Calculated properties

- La2PtZnIn (P21/m): r2SCAN meta-GGA shear modulus 26.2 GPa, Young's modulus 68.4 GPa, Poisson ratio 0.31, density 8.33 g/cm³, hydrostatic bulk modulus 57.4 GPa, universal anisotropy index 0.40
- C4H14Br4N2Pb (P-1): r²SCAN+rVV10 bulk modulus 19 GPa
- ScGe2 (I41/amd): r2SCAN meta-GGA field gradient Vzz (Sc) -0.57 ×10²¹ V/m², field gradient's asymmetry (Sc) 0.79, quadrupole coupling size (Sc) 3.03 MHz, highest NQR line (Sc) 0.606 MHz
- Zr2Au3 (I4/mmm): r2SCAN meta-GGA mean interband ε2 from 800 to 2500 nm 29
- Al4CuPd5 (P4/mmm): r2SCAN meta-GGA elastic constant (C11) 194 GPa, elastic constant (C12) 165 GPa, elastic constant (C13) 156 GPa, elastic constant (C33) 202 GPa, elastic constant (C44) 91.6 GPa, elastic constant (C66) 94.4 GPa
- GaInZr4C2 (P-6m2): r2SCAN meta-GGA volume 17.7 Å³ per atom
- NiGeSe (Pca21): r2SCAN meta-GGA mean Bader charge (Ni) 0.06 e, mean Bader charge (Ge) 0.43 e, mean Bader charge (Se) -0.49 e
- Sn3RhNb12 (Pmmm): r2SCAN meta-GGA plasma frequency 2.25 eV, rms Fermi velocity 2.07 ×10⁵ m/s, resistivity times mean free path 22.2 ×10⁻¹⁶ Ω m², lowest plasma frequency 1.89 eV, highest plasma frequency 2.44 eV, resistivity times mean free path along best axis 19.0 ×10⁻¹⁶ Ω m²
- BiCd2O6P (Cmc21): r2SCAN meta-GGA electrons per atom (filled shells, P 3p) 1.1, band centre from the valence band top (filled shells, P 3p) -5.19 eV, electrons per atom (filled shells, O 2p) 5.1, band centre from the valence band top (filled shells, O 2p) -2.80 eV
- InAg3Cl2F6 (C2/m): HSE06 hybrid DFT sizes of the largest moments within atomic spheres (Ag) 0.44 μB, sizes of the largest moments within atomic spheres (Cl) 0.24 μB
- C8H7BrO2 (P21): r²SCAN with spin–orbit coupling valence spin splitting 0.00 meV, conduction spin splitting 0.00 meV
- CaK2GeCl6 (R3): r²SCAN+rVV10 shifted to the HSE06 gap refractive index at long wavelengths 1.79, electronic permittivity 3.20, refractive index at 589 nm 1.83, birefringence at long wavelengths 0.019, birefringence at 589 nm 0.020, Abbe number 25
- ZnVNbTi (P4mm): r2SCAN meta-GGA net moment 0.00 μB per atom
- Mo3Ir5 (Amm2): r2SCAN meta-GGA wavelength (dip in reflectance) 550 nm, reflectance (dip in reflectance) 60 %
- Ca3Ag (Cmcm): r2SCAN meta-GGA energy of formation -0.17 eV per atom
- xilingolite (Bi2Pb3S6): r²SCAN+rVV10 distance to the next valence band 0.23 eV
- C9H13Ga (P-1): r²SCAN+rVV10 hole mass (at 9° from a) 3.5 m_e, hole mass (at 20° from the normal to the ac plane) 5.8 m_e, hole mass (at 5° from the normal to the ab plane) 26 m_e
- Y3Pd2Ga3Ge (P-62m): r2SCAN meta-GGA absorption of a small sphere in water (400 to 700 nm) 15 μm²/μm³, absorption of a small sphere in water (700 to 1350 nm) 3.7 μm²/μm³
- GaPtNi (C2/m): r2SCAN meta-GGA volume 13.2 Å³ per atom
- PdCuSbSe3 (P212121): r²SCAN shifted to the HSE06 gap refractive index at long wavelengths 4.05, electronic permittivity 16.4, refractive index at 589 nm 4.19, birefringence at long wavelengths 0.582, birefringence at 589 nm 0.948, onset of direct absorption at 1 per μm 1.30 eV
- C4H8Cl3MnN (Cmc21): r²SCAN+rVV10 mean electron mass 18.00 electron masses
- OsRb3O5 (Cmcm): r²SCAN shifted to the HSE06 gap refractive index at long wavelengths 1.92, electronic permittivity 3.69, refractive index at 589 nm 1.96, birefringence at long wavelengths 0.220, birefringence at 589 nm 0.386, onset of direct absorption at 1 per μm 1.55 eV
- GaInCuZr (Pmmm): r2SCAN meta-GGA reflectance (450 nm) 53 %, reflectance (550 nm) 51 %, reflectance (633 nm) 48 %, reflectance (650 nm) 47 %
- SrB2O2(OH)4 (C2/c): r2SCAN meta-GGA electron density of states mass 0.55 m_e, effective density of conduction states at 300 K 1e+19 per cm³, distance to the next conduction band 1.58 eV, hole mass 4.2 m_e, hole density of states mass 7.8 m_e, effective density of valence states at 300 K 5.5e+20 per cm³
- La2Pd2GeBi (P-6m2): r2SCAN meta-GGA states at the Fermi level per eV per atom of its element (Bi 6p) 0.40
- TaIrRhO6 (P42nm): r2SCAN meta-GGA shear modulus 94.4 GPa, Young's modulus 253 GPa, Poisson ratio 0.34, density 9.56 g/cm³, hydrostatic bulk modulus 265 GPa, universal anisotropy index 2.4
- Ba2NiTaO6 (Fm-3m): r²SCAN+U shear modulus 70.2 GPa, Young's modulus 180 GPa, Poisson ratio 0.28, density 7.73 g/cm³, hydrostatic bulk modulus 137 GPa, universal anisotropy index 0.89
- IrRu3 (P63/mmc): r2SCAN meta-GGA (remark: metallic, and in good metals electrons carry most of the heat) electronic thermal conductivity by Wiedemann Franz at 300 K 100 W/(m K), bulk over shear modulus 1.74, longitudinal sound speed 6.43 km/s, transverse sound speed 3.66 km/s, mean sound speed 4.07 km/s, Debye temperature 507 K, minimum lattice thermal conductivity 1.3 W/(m K)
- niobium dioxide (NbO2) (P2/c): r2SCAN meta-GGA interband ε2 (3 eV) 2.5, interband ε2 (5 eV) 5.8
- PaInCd2O6 (R3): r2SCAN meta-GGA electrons per atom (filled shells, Pa 6d) 1.7, band centre from the valence band top (filled shells, Pa 6d) -3.18 eV, electrons per atom (filled shells, Pa 5f) 1.5, band centre from the valence band top (filled shells, Pa 5f) -1.68 eV, electrons per atom (filled shells, O 2p) 4.9, band centre from the valence band top (filled shells, O 2p) -1.94 eV
- PdMoTiZr (F-43m): r2SCAN meta-GGA nearest neighbours (Ti–Mo) 2.80 Å, nearest neighbours (Zr–Mo) 2.80 Å, nearest neighbours (Zr–Pd) 2.80 Å
- ZnCdTe2 (P-4m2): r²SCAN+rVV10 energy of formation -0.51 eV per atom